| Compound | Symmetry | Theory | Calculated energy gap [eV] |
|---|---|---|---|
| Cu2PbPAs | P4mm, no. 99 | PBE+D3(BJ) | 0.00 |